| Formula | Symmetry | Case | Functional | Remark | Result |
|---|---|---|---|---|---|
| Cu_Mo defect 0.7 Å below the Mo(111) surface | - | - | rev-vdW-DF2 | - | vertical position of Cu above the clean surface's outermost atoms -0.86 angstrom; off-site relaxation distance of copper 0.13 angstrom; distance between Cu and the closest Mo atom 2.60 angstrom; partial charge on Cu from Bader analysis -0.48 e; maximum host-atom displacement 0.10 angstrom |
| gas-phase reaction SiH3(GeH3) → SiH2 + GeH4 | - | - | transition-state theory on PBE0-D3(BJ)//ωB97M-V | not checked against measurements; the saddle lies below the separated products | base-10 logarithm of the high-pressure limiting rate constant (in s⁻¹) at 200 °C -11.6; base-10 logarithm of the high-pressure limiting rate constant (in s⁻¹) at 300 °C -6.7; base-10 logarithm of the high-pressure limiting rate constant (in s⁻¹) at 400 °C -3.3 |
| SiClOCH(CH<sub>2</sub>N(CH<sub>3</sub>)<sub>2</sub>)(CH<sub>3</sub>)(ad) → dmap(ad) + SiCl(ad) on the Ni/Si termination of NiSi(111) | - | dmap: 1-dimethylamino-2-propoxide | RPBE//rev-vdW-DF2 | not checked against measurements | ΔE of reaction with adsorbates at infinite separation -0.61 eV |
| N vacancy in a stack of amorphous HfO<sub>2</sub> sandwiched between TaN(001) electrodes | - | 4.5 Å inside the electrode from interface 1, at a site bonded to 6 Ta, 8.0×10¹³ per cm² | LAK | one site in one model; not checked against measurements | E<sub>f</sub> at the electrode's E<sub>F</sub> (N<sub>2</sub> molecule reference) 0.49 eV |
| ceria (CeO2) | Fm-3m | Ge on Ce's site | DD-RSH-CAM | r2SCAN misplaces the host's 4f levels | (+4/+3) level relative to the valence band maximum 1.04 eV; (+4/+3) level's depth below the conduction band minimum 4.09 eV; (+3/+2) level relative to the valence band maximum 1.67 eV; (+3/+2) level's depth below the conduction band minimum 3.47 eV; (+2/0) level relative to the valence band maximum 1.80 eV; (+2/0) level's depth below the conduction band minimum 3.33 eV |
| amorphous Si3N4 with 4.3 NH2 and 4.3 NH per nm² | - | reaction MoO2Br2 → MoO2Br2* (in which the surface's Si-N bond parts) at a full inhibitor layer of acetic acid (bound by AcOH + NH2* → C2H3O2* + NH3; 4.3 per nm²), 1.16 nm² cell, gas at 10 Pa | transition-state theory on r2SCAN+rVV10 | not checked against measurements; its edge-sharing tetrahedra may be unusually reactive; one patch of a glass that a learned potential made; the product can fall back, so it assumes a further step that takes 1 s; the slab has a lower form; with estimated vibrations | log10 of the site-normalized net reaction rate in s⁻¹ at 250 °C, with competing channels neglected -2.8; log10 of the site-normalized net reaction rate in s⁻¹ at 400 °C, with competing channels neglected -5.2; log10 of the site-normalized net reaction rate in s⁻¹ at 550 °C, with competing channels neglected -6.7 |
| the gas-phase reaction TaMeCl4 → TaMeCl3 + Cl | - | - | a collision-limit estimate on ωB97M(2)//PBE0-D3(BJ) | not checked against measurements | log10 of the upper-bound first-order rate constant (s⁻¹) in the high-pressure limit at 200 °C -23.7; log10 of the upper-bound first-order rate constant (s⁻¹) in the high-pressure limit at 300 °C -16.5; log10 of the upper-bound first-order rate constant (s⁻¹) in the high-pressure limit at 400 °C -11.5 |
| Si dangling bond with two C back-bonds and one N back-bond near the nitridated SiO$_{2}$/4H-SiC(11$\bar{2}$0) interface | - | 0.6 Å into the 4H-SiC from interface 1, total charge 0, reaction: Si-F + H2O → Si-OH + HF | DFT-HSE06 | one path at one site in one model; an end point may not be fully relaxed; more than one step, with one saddle converged; the path dips below its start; the reactants have a lower arrangement; not checked against measurements | E<sub>TS</sub> − E<sub>IS</sub> 1.16 eV |